Within vdW-DF-C09, ordered Ge₂.₅Sn₀.₅N₄ (Pm, no. 6) is found to have a theoretical bandgap energy of 1.20 eV.

Within GGA-PBE, Na₆ZnTl₂ (C2/m, no. 12) is found to have a theoretical bandgap energy of 0.00 eV.

Within GGA-PBE, HfSi2N4 (Pm) is found to have a theoretical bandgap energy of 2.48 eV.

spinel MgGa2O4 (Fd-3m) was studied in HSE06@PBE, where its theoretical bandgap energy equals 5.00 eV.

Measurements on unstrained Si3N4 (amorphous) find a band gap of 5.0 eV (approximate value). Si₃N₄ (Fd3̄m, no. 227) (on the lattice of Ge3N4) was studied in PBE0@PBE, where its theoretical bandgap energy equals 4.51 eV.

CaCu5-type NdPt₅ (+2% uniaxial strain along [0001], other dimensions held) was studied in revPBE, where its theoretical bandgap energy equals 0.00 eV.

Al₅GaP₆ (P31m, no. 157) (+0.8% biaxial strain in the (0001) plane) was studied in HSE, where its theoretical bandgap energy equals 2.48 eV.

Sc₂GaN₃ (P3̄m1, no. 164) (-2.25% biaxial strain in the (0001) plane, other dimensions held) was studied in HSE, where its theoretical bandgap energy equals 1.90 eV.

As measured, In0.5Al0.5N (alloy, wurtzite, P63mc) has an optical gap of 2.56 eV (film, sputtered on sapphire, degenerate n-type 10^20-10^21 cm-3, Burstein-Moss shifted). Within HSE06@PBE, ordered In₀.₅Al₀.₅N (P3m1, no. 156) (+1% biaxial strain in the (0001) plane) is found to have a theoretical bandgap energy of 2.07 eV.

Y2Zr2O5Se2 (I4/mmm) (at 4 GPa) was studied in HSE, where its theoretical bandgap energy equals 2.54 eV.

Within GGA-PBEsol, Ba₂BiTaS₆ (Fm3̄m, no. 225) (at 2 GPa) is found to have a theoretical bandgap energy of 0.93 eV.

Within r2SCAN+rVV10, NbWAsP3 (Cm) is found to have a theoretical bandgap energy of 0.00 eV.